Compound	Space group	Case	Functional	Result
Pt3Al	P4/mbm	-	r²SCAN+rVV10	DFT (r2SCAN+rVV10) work of adhesion to the aluminum (001) surface 5.38 J m⁻²
Ag3Al	Pm-3m	partner: Al(001), face: (1 0 0)	r²SCAN+rVV10	DFT (r2SCAN+rVV10) work of adhesion to the aluminum (001) surface 2.53 J m⁻²; r2SCAN+rVV10 wetting ratio with Al(001) 1.03